First-principles data

Task: estimate the PET-OMAD-S (machine-learned potential) result for AlBGaN3 (P3m1).
Answer: lowest optical phonon at the zone centre (negative if imaginary) 139.1 cm⁻¹

Q: What does PET-MAD-S 1.6 (machine-learned potential) give for the lithium oxide Li2O (Fm-3m) ((111)-plane biaxial strain: -2%)?
A: The lowest optical phonon at the zone centre (negative if imaginary) is 448.7 cm⁻¹.

Task: estimate the PBEsol result for C15 TaV2 (Fd-3m) (uniaxial [001] strain of +2%, laterally clamped).
Answer: lowest optical phonon at the zone centre (negative if imaginary) 147.7 cm⁻¹

Task: estimate the PBE+D3(BJ) result for 1T-HfSe2 (P-3m1) (+4.5% shear strain between [11-20] and [0001]).
Answer: lowest optical phonon at the zone centre (negative if imaginary) 92.07 cm⁻¹

Task: estimate the PBEsol result for GeSe2 (I-42d) (under uniaxial strain of +3% in the [001] direction).
Answer: lowest optical phonon at the zone centre (negative if imaginary) 39.28 cm⁻¹

Task: estimate the MACE-MPA-0 (machine-learned potential) result for the lanthanum lutetium aluminum oxide LaLu2AlO6 (Pmn2_1).
Answer: lowest optical phonon at the zone centre (negative if imaginary) 38.08 cm⁻¹

Q: What does PBEsol give for perovskite F3KMg ((001)-plane biaxial strain: +2%)?
A: The lowest optical phonon at the zone centre (negative if imaginary) is 130.0 cm⁻¹, the mean electronic relative permittivity is 2.102, the long-wavelength refractive index (mean over directions) is 1.450 and the birefringence (extraordinary less ordinary index) is -0.003.
In experiments on unstrained F3KMg (Pm-3m), the refractive index is 1.392 (at 589 nm). In experiments on unstrained F3KMg (cubic perovskite, Pm-3m), the electronic permittivity is 2.04.

Q: What does Tersoff (force field) give for Ge3Si5 (Pmm2) ((001)-plane biaxial strain: +1%)?
A: The lowest optical phonon at the zone centre (negative if imaginary) is 117.6 cm⁻¹.

Task: estimate the MACE-MPA-0 (machine-learned potential) result for the Ta-Nb-W compound TaNbW2 (P2/m).
Answer: lowest optical phonon at the zone centre (negative if imaginary) 126.6 cm⁻¹

Q: What does MACE-MPA-0 (machine-learned potential) give for the potassium tantalum niobium sulfide K3Ta2NbS9 (P4/mmm)?
A: The lowest optical phonon at the zone centre (negative if imaginary) is -125.4 cm⁻¹.

Task: estimate the MACE-MPA-0 (machine-learned potential) result for the strontium titanium tin oxide Sr2TiSnO6 (I4/m) (under uniaxial strain of -1.6% in the [100] direction).
Answer: lowest optical phonon at the zone centre (negative if imaginary) -40.95 cm⁻¹

Task: estimate the PBEsol result for the hafnium niobium nitride HfNbN2 (P-6m2).
Answer: lowest optical phonon at the zone centre (negative if imaginary) 140.8 cm⁻¹

Task: estimate the PET-OMat-S (machine-learned potential) result for α-Ga2O3 (R-3c) (+2% biaxial strain in the (0001) plane, other dimensions held).
Answer: lowest optical phonon at the zone centre (negative if imaginary) 127.7 cm⁻¹

Q: What does rigid-ion Morse (force field) give for the barium calcium titanium oxide BaCa2Ti3O9 (Cmmm)?
A: The lowest optical phonon at the zone centre (negative if imaginary) is 77.21 cm⁻¹.

Task: estimate the PET-OMat-S (machine-learned potential) result for the magnesium zinc oxide MgZn3O4 (Pmm2) ((001)-plane biaxial strain: -2%).
Answer: lowest optical phonon at the zone centre (negative if imaginary) 90.11 cm⁻¹

Q: What does PBEsol give for NaCl-type MgSe (under uniaxial strain of +1.5% in the [110] direction)?
A: The lowest optical phonon at the zone centre (negative if imaginary) is 178.8 cm⁻¹, the mean electronic relative permittivity is 6.721 and the long-wavelength refractive index (mean over directions) is 2.592.
Experimentally, unstrained MgSe (rock salt, Fm-3m) has a refractive index of 2.44 (at 589 nm). Experimentally, unstrained MgSe (rock-salt, Fm-3m) has an electronic permittivity of 5.95.